rMS-RPBEl gives HgCdSTe (R3m) a computed occupied-unoccupied gap of 0.000 eV. rVV10 predicts that a Re-for-Mn substitution in MnCl2Br2 (P-1) (1 in 6) has a computed occupied-unoccupied gap of 0.151 eV. rVV10 predicts that a Cl-for-Se substitution (site 4 of 4) in In3GaTe2Se2 (P3m1) (1 in 12) has a computed occupied-unoccupied gap of 0.000 eV. DSH predicts that Sc2CrSbO8 (Cmmm) has a computed occupied-unoccupied gap of 0.915 eV and a largest atomic spin magnetic moment of 2.017 μB. DFT-r2SCAN predicts that intermetallic WMo2Cr (F-43m) (remark: doubtful: the moment doesn't fit the electron count, so bands are partly filled on this k-mesh) has a computed occupied-unoccupied gap of 0.000 eV. r2SCAN+D3(BJ) predicts that In4PAs2Sb (P-4m2) has a computed occupied-unoccupied gap of 0.144 eV. DFT (LDA) gives ScAgTiS4 (Imma) (remark: doubtful: the k-points may have missed a band edge, or a crossing of bands) a computed occupied-unoccupied gap of 0.128 eV. optPBE-vdW gives Sn2PtS3Se3 (P3m1) a computed occupied-unoccupied gap of 0.192 eV.